Computed values

At the rev-vdW-DF2 level, a neutral missing Te atom (v_Te) (next to 3 Ge and 3 Sb) in Ge2SbAsTe5 in P3m1 (36-atom simulation cell) shows a mean outward NN displacement Δr around the defect of -0.079 angstrom and a max. displacement of host atoms of 0.218 angstrom.
At the GGA-PBEsol level, TiWGe2Si2 in C2 shows a volume per atom of 14.4 Å3/atom.